Calculated properties

Crystal, Space group, Functional, Magnetic moment [μB per atom]
triclinic Mn2CsP6O18, P-1, r2SCAN+U, 0.0
orthorhombic Ce3LaO4Br4, Amm2, r2SCAN+rVV10, 0.2